Simulation summary

At the r2SCAN+rVV10 level, PtSn₂S₅Se (P3m1, no. 156) shows a mean atomic volume of 22 A^3/atom.
According to HSE06 hybrid DFT, Rb₂CsCl₃ (P3̄m1, no. 164) has a computed Eg of 6.2 eV.
At the r2SCAN+SOC level, Ag₄Au (Immm, no. 71) (remark: doubtful: it includes the strain energy of another functional's geometry) shows a formation enthalpy of 0.0 eV/atom.
At the PET-MAD-S 1.6 (machine-learned potential) level, VHfCN (P6̄m2, no. 187) (remark: without LO-TO splitting) shows a highest phonon wavenumber at q = 0 (without LO–TO splitting) of 757 cm⁻¹.